First-principles data

* hexagonal dysprosium iron boride (DyFe₃B₂) in #191: r2SCAN meta-GGA spin polarization near the Fermi level -70.62 %, maximum spin magnetic moment on a single atom 4.575 μ_B
* Nb3W in Immm: r2SCAN meta-GGA DOS within ~0.2 eV of E<sub>F</sub> 1.018 states/eV per atom, average band velocity magnitude at E<sub>F</sub> 4.982 10⁵ m/s
* PbMgPF in P4/nmm: DD-PBE0 calculated band-gap energy 1.17 eV
* hafnium tin selenide HfSn<sub>4</sub>Se<sub>10</sub> in #164, -0.75% (0001) biaxial strain: r²SCAN+D3(BJ) a-axis length 3.780 Å, c-axis length 31.31 Å, density 6.184 g/cm^3, average nearest-neighbour interatomic distance 2.694 Å, shortest Sn nearest-neighbour distance 2.699 Å, distance from Sn to its farthest first-shell neighbor 2.700 Å
* LaPt<sub>2</sub>SbAs in #129: DFT (PBEsol) (remark: without LO-TO splitting) highest optical phonon frequency at Γ 225 cm⁻¹
* Na3CrCl6 in P-31c: r2SCAN meta-GGA (remark: without LO-TO splitting) highest optical phonon frequency at Γ 349 cm⁻¹
* V3Se2Te4 in P-6m2: v2-sregTM net magnetic moment μ 0.33 μB/atom
* CoFe6Ni7 in P4/mmm: DFT (PBEsol) net magnetic moment μ 1.50 μB/atom
* Ba<sub>3</sub>PtPd<sub>8</sub> intermetallic in #166: DFT (PBEsol) heat of formation -0.49 eV per atom
* Mo3VS8 in P63/mmc: r²SCAN+SOC (remark: doubtful: it includes the strain energy of another functional's geometry) E − E(Pmm2 ordering) 2.660 meV per atom
* PtCo<sub>2</sub>PdNi<sub>4</sub> intermetallic in #47: r2SCAN meta-GGA net magnetic moment μ 0.97 μB/atom
* tantalum vanadium oxide TaV<sub>3</sub>O<sub>8</sub> in #148, using the TaIr<sub>3</sub>O<sub>8</sub> cell parameters: r2SCAN meta-GGA DOS within ~0.4 eV of E<sub>F</sub> 0.339 states/eV per atom, spin polarization near the Fermi level 99.98 %, arithmetic mean of the Voigt and Reuss shear moduli 48.50 GPa, Young's modulus E in the Hill approximation 135.5 GPa, C11 329.9 GPa, C12 189.2 GPa
* V<sub>6</sub>NiGa intermetallic in #200: r2SCAN meta-GGA density 6.937 g/cm^3, average nearest-neighbour interatomic distance 2.374 Å, a-axis length 4.701 Å, average distance from the V site to its 14 nearest neighbors 2.732 Å
* indium titanium copper oxide In<sub>3</sub>TiCu<sub>2</sub>O<sub>6</sub> in #12: WC (remark: doubtful) spin polarization near the Fermi level 13.18 %, maximum spin magnetic moment on a single atom 0.475 μ_B
* 4H-Ge in #194, under +3% shear between [11-20] and [1-100]: r2SCAN meta-GGA median optical transition energy 3.423 eV, strain-induced change in total energy 3.563 meV per atom, τ 1.707 GPa
* nickel thallium selenide NiTlSe in #12: HSE06 hybrid DFT (remark: doubtful: it relaxed to a cell whose proportions differ from the given one's by over 8%) heat of formation -0.32 eV per atom